Compound & Symmetry & Case & Theory & Remark & Kinetic barrier to dissociation of surface-bound H2 with the r2SCAN meta-GGA [eV] & r2SCAN activation energy for H2 dissociation from the gas phase [eV] & Adsorption energy ΔE_ads of H2 dissociated into neighboring fragments, calculated with r2SCAN [eV] & Transition-state energy E_TS for dissociative adsorption of H2 (r²SCAN) [eV] \\
\hline
9R-BaRuO3 & R-3m & (10-11) facet & DFT (r2SCAN) & on the second side of (10−11), next to O and Ru & 0.67 & 0.049 & -1.15 & 0.05 \\